DFT results

r2SCAN ΔSCF on r2SCAN+rVV10 geometries run on clean C54-TiSi₂(001), Si atom (bonded to H and 3 N) of intact adsorbed SiH(NMe2)3, adsorbate coverage of 0.64 per nm² (remark: its lab check passed, but had no case like this; the thin slab distorts; the surface is metastable, as it has a lower form) finished: initial-state part of the Si 2p3/2 shift (relative to the substrate's own line) = 1.30 eV
r2SCAN ΔSCF on r2SCAN+rVV10 geometries run on clean 4H-SiC(11-20) surface, Si atom (in Cl3Si; bonded to 3 Cl, and to C of the surface) of reacted SiCl4 (split into Cl3Si (on C and Si) and Cl (on Si)), adsorbate coverage of 0.93 per nm² (remark: its lab check passed, but had no case like this; other products may be lower) finished: initial-state part of the Si 2p3/2 shift (relative to the substrate's own line) = 2.73 eV
r2SCAN ΔSCF on r2SCAN+rVV10 geometries run on α-cristobalite SiO₂(101) surface with 4.9 single silanol groups per nm², Si atom (in C8H23OSb2Si2; bonded to 3 C and Sb; one of 2 alike) of the adsorbed product of the step O-Sb(OEt)2* + Sb(SiMe3)3 → O-Sb(OEt)(Sb(SiMe3)2)* + SiMe3(OEt) (earlier: Sb(OEt)3 binds at O-H and loses OEt as EtOH), adsorbate coverage of 0.61 per nm² (remark: its lab check passed, but had no case like this; the product may have lower forms) finished: initial-state part of the Si 2p3/2 shift (relative to the substrate's own line) = -1.80 eV